Calculations on Sc6AlSnC2 [Fm-3m] with WC (remark: doubtful: it includes the strain energy of another functional's geometry) yield an energy of mixing from Sc3AlC and Sc3SnC in the Pm-3m structure of -17.02 meV/atom.